- Ir (Fm-3m), free-standing 2.22 nm thick (111) film, 10 atomic layers, 300 K, current along [10-1]: RPBE on rescaled r²SCAN geometries (remark: not checked against measurements) conductance per unit width in the ballistic limit (Fermi energy shifted by -0.2 eV) 50.0 G₀/nm, conductance per unit width in the ballistic limit (Fermi energy shifted by -0.1 eV) 49.9 G₀/nm, conductance per unit width in the ballistic limit (Fermi energy shifted by +0.1 eV) 50.6 G₀/nm, conductance per unit width in the ballistic limit (Fermi energy shifted by +0.2 eV) 47.5 G₀/nm
- zinc-blende gallium arsenide, interstitial La, in the lowest form on its migration path: HSE06 (remark: the same calculation in r2SCAN missed its lab check) relaxation volume in charge state +3 with the Fermi level at the valence band maximum 47.5 Å³, relaxation volume for q = +3, EF at the CBM 103.8 Å³
- 2-atom rhodium nucleus on the surface of monolayer WS2, lowest flat-lying form: r²SCAN+rVV10 shortest Rh-Rh internuclear distance in the cluster 2.88 Å, distance to the nearest surface S atom 2.18 Å, Q_Bader of the cluster 0.34 e, Σm_Hirshfeld over the cluster atoms (spin only) 1.4 μ_B, cluster adhesion energy referenced to the unrelaxed gas-phase cluster in its supported shape (positive means bound) 4.43 eV
- Pca2_1 HfO2 (111) slab in vacuum (5 cation layers), polar axis c, with 1 × (F⁻ added on the positive face and O replaced by F on the negative face) per 45 Å² cell: one-shot HSE06 on r²SCAN+rVV10 orbitals and geometries (remark: not checked against measurements) E_surf (mean of both faces, relative to the crystal and free HF and H2O at 0 K) 0.79 J m-2, ΔE vs. bulk m-phase (P21/c) and free HF and H2O at 0 K 292.3 meV per cation, energy of the parent bulk crystal relative to the bulk monoclinic (P21/c) phase 71.9 meV per cation, energy change relative to the clean slab per surface charge pair added, with HF uptake and H2O release (negative if favourable) -3.199 eV, IE shift vs. bare film (from bulk Ev, avg. of both faces) 0.21 eV
- 4H-SiC (P63mc), Cr on Si's site, on the 2b site with 4 C neighbours at a mean 1.89 Å: HSE06 (remark: this method missed its lab check on levels) zero-phonon transition energy for hole capture by the q = -1 defect 2.37 eV, E_rel (h⁺ capture at q = -1) 0.37 eV, mean phonon energy ħω for hole capture at q = -1 90 meV, lower bound on the Huang–Rhys factor S for hole capture in charge state -1 4.2, classical barrier for nonradiative hole capture in charge state -1 2.65 eV, PL band maximum ħω_max for radiative capture of a VBM hole in charge state -1 1.99 eV
- wurtzite AlN with 8.33% B on the cation sublattice, (0001) film at +1% biaxial strain, one quasi-random Al44B4N48 cell, lowest unconstrained path found for polarization reversal in 48 formula units: LDA (remark: not checked against measurements) polarization switching barrier 83.6 meV per formula unit
- NiCl2(10-14) slab, reaction Ni* + 2 Cl* + NMe3(g) → Ni vacancy + NiCl2(NMe3)(g) at a top Ni atom (originally bonded to 5 Cl), 1.44 nm² cell: r²SCAN+rVV10 (remark: not checked against measurements) energy of the overall reaction per atom removed 1.94 eV
- otherwise H-covered Si(001)-2×1, reaction SiH3Cl(g) → SiH2Cl* + H* (dissociative adsorption) at the two atoms of one dimer (bare Si and bare Si), 2.36 nm² cell: r²SCAN+rVV10 (remark: this method missed its lab check on barriers) activation barrier from the adsorbed state 0.04 eV, relative energy of the transition state (zero = separated reactants) -0.38 eV, activation energy of the reverse reaction 2.06 eV
- TiN(111), with a full layer of O in the places of the next N, and H on one O in three, surface O atom (bonded to H and 3 Ti; donating an H bond to Br; level with the adsorbate-free surface's top heavy atom) beside reacted HBr (split into Br (with no bond to the surface) and H (on O)), coverage 1.08 per nm²: r²SCAN on r²SCAN+rVV10 geometries (remark: an idealized termination; other products may be lower) initial-state Bader charge of O (no core hole) -1.33 e, Bader charge on core-ionised O, counting the hole's positive charge -0.85 e
- C_i near the SiO2/4H-SiC interface, polar (0001) and (000-1) faces, 6.1 Å into the 4H-SiC from interface 2, the C face, (000-1), of 4H-SiC against SiO2, bonded to 1 C + 2 Si at charge +2, bonded to 4 Si at charge -2: HSE06 (remark: one site in one model; the defect moves or rebonds away from this site) net spin magnetic moment in charge state -1 1 μ_B, C–Si bond length, the shortest bond of the C atom, in charge state -1 1.843 Å, q_IAO(C), charge state -1 -1.05 e, largest Hirshfeld-projected spin on any one atom, an C atom, charge state -1 0.41 μ_B
- amorphous SiO2 on amorphous InGaZnO4 (model 2), Zn atom (bonded to 1 N at 1.93 Å and 3 O at 1.99 to 2.18 Å; bonded to the added N; 2.1 Å into the amorphous InGaZnO4 from the interface) at N on O's site with added H (charge 0; 0.6 Å into the amorphous InGaZnO4 from the interface) in a stack: HSE06 ΔSCF (remark: atoms' shifts narrowly missed their lab check; one small model of the interface) Zn 2p XPS peak shift toward higher binding energy from the average position inside the amorphous InGaZnO4 before the defect is introduced 0.52 eV
- amorphous In-Zn-O with In:Zn = 1:3, O atom (bonded to 2 In and 2 Zn; 3.39 Å from the defect) at interstitial H (charge -1; as a hydroxyl; nearest metals In at 2.4 Å, Zn at 2.5 Å, Zn at 2.6 Å, Zn at 2.8 Å and Zn at 2.9 Å): HSE06 on r²SCAN geometries (remark: such values missed their lab check; a learned potential made the glass; it may ionize in a larger cell; metals trap two of the electrons, and in HSE06 such forms are almost never as stable as charge +1; includes a lasting rearrangement of the glass) oxygen-17 quadrupolar coupling C_Q 1.68 MHz